CaAu2InS4 in I-42m / r2SCAN+D3(BJ) / cell volume per atom: 21.4 Å^3/atom
Bi3AgO6 in #10 / vdW-DF3-opt1 / cell volume per atom: 15.1 Å^3/atom